Simulation summary

When a Zn atom (bonded to 3 O; to 4 O without the defect; 1.50 Å from the defect) at an O vacancy (charge 0; the missing O was bonded to 1 Ga and 3 Zn; nearest metals Zn at 1.5 Å, Ga at 1.7 Å, Zn at 1.8 Å, Zn at 2.5 Å and Ga at 3.3 Å) in amorphous Ga-Zn oxide (Ga:Zn = 1:1) is calculated with r2SCAN (remark: not checked against measurements; a learned potential made the glass; with the core hole its sign may differ), the initial-state zinc 1s core-electron binding energy minus its mean value in the film without defects is 0.71 eV and the Zn 1s BE shift (initial state only, same atom, defective minus pristine) is 1.04 eV.
When the initial uptake of tetrakis(tert-butoxo)hafnium after the inhibitor 3-hexyne (100 Pa; a full layer wherever it stays) on bare W(110) versus amorphous Si3N4 with 4.3 NH2 and 4.3 NH per nm² (precursor at 10 Pa) is calculated with transition-state theory on r2SCAN+rVV10 (no better than guessing on published processes) (remark: this method missed its lab check on sticking probabilities; first steps on ideal surfaces, not a film's selectivity; one patch of a glass that a learned potential made; the slab has a lower form; this approach missed its lab check on selectivity; uptake on W(110) is rough), the log10(R_W(110)/R_Si3N4) for uptake at 150 °C is -32.4, the log10(R_W(110)/R_Si3N4) for uptake at 250 °C is -27.0 and the log10(R_W(110)/R_Si3N4) for uptake at 350 °C is -22.8.